## tetragonal (P42/nmc) Hf0.5Zr0.5O2:K with K at a cation-site fraction of 6.25% and compensating V_O at an O-site fraction of 4.69%, stress-free, one quasi-random Hf15Zr15K2O61 cell
r2SCAN+rVV10 results
remark: the tetragonal cell is distorted, and is tetragonal only on average
effective number of nearest neighbors of K: 6.9
mean bond length at K sites: 2.568 Å
effective number of nearest neighbors of Hf: 6.5
mean bond length at Hf sites: 2.126 Å
effective number of nearest neighbors of Zr: 6.6
mean bond length at Zr sites: 2.146 Å

## perovskite KTaO3 with 2 Na for K in 8 formula units, one quasi-random cell, stress-free, space group P4/mmm
r2SCAN+rVV10 results
remark: not checked against measurements; its symmetry isn't settled
effective number of neighbours coordinating potassium: 12.0
maximum displacement of potassium atoms from their ideal sites: 0.00 Å
average distance from Ta to its bonded neighbors: 1.985 Å
shortest Ta bond length: 1.977 Å
effective number of neighbours coordinating tantalum: 6
maximum displacement of tantalum atoms from their ideal sites: 0.01 Å